First-principles data

orthorhombic Sc5Al (space group Cmmm); r²SCAN; θCW 111 K
Bi2CuVO7 (space group P-1); r²SCAN; energy separation between the two highest valence bands 0.17 eV
YSc2Pt (space group Cmcm); r²SCAN; ε2 at 0.5 eV excluding the intraband (Drude) term 40; ε2 at 0.75 eV excluding the intraband (Drude) term 27; ε2 at 1 eV excluding the intraband (Drude) term 34; ε2 at 1.25 eV excluding the intraband (Drude) term 29; ε2 at 1.5 eV excluding the intraband (Drude) term 21; ε2 at 2 eV excluding the intraband (Drude) term 15
orthorhombic La3Ir4Zn4 (space group Immm); r²SCAN; formation enthalpy -0.59 eV/atom
I-gold(I) bromide (space group I4_1/amd); r²SCAN+rVV10; Au 5d orbital occupancy per atom 9.7; occupied Au 5d band centre relative to the VBM -2.77 eV; Br 4p orbital occupancy per atom 5.3; occupied Br 4p band centre relative to the VBM -3.46 eV
AgPb2Cl5 (space group C2/c); r²SCAN+rVV10; electron band mass 1.00 m_e
monoclinic Ba2Bi2Si4O13 (space group C2/c); r²SCAN; average net Bader charge per Ba atom 1.67 e; average net Bader charge per Bi atom 2.03 e; average net Bader charge per Si atom 3.31 e; average net Bader charge per O atom -1.59 e
tetragonal Ba2CeUO6 (space group I4/m); r²SCAN+U; unsigned on-site spin magnetic moment (Ce, w/ SOC) 0.93 μ_B; unsigned on-site spin magnetic moment (U, w/ SOC) 0.84 μ_B
orthorhombic SrCuIn4 (space group Cmcm); r²SCAN; bulk modulus K 50 GPa
orthorhombic Sr2Pt3Ge5 (space group Ibam); r²SCAN; Pt 5d orbital occupancy per atom 9.0; centre of gravity of the occupied Pt 5d states with respect to the Fermi energy -3.84 eV; Ge 4s orbital occupancy per atom 1.5; centre of gravity of the occupied Ge 4s states with respect to the Fermi energy -8.73 eV; Ge 4p orbital occupancy per atom 2.9; centre of gravity of the occupied Ge 4p states with respect to the Fermi energy -3.53 eV
orthorhombic K2CuCdF6 (space group Cmmm); r²SCAN+U; V/N 14.9 Å^3/atom
Pb2O3 (space group Pnma); r²SCAN; bulk modulus K 126 GPa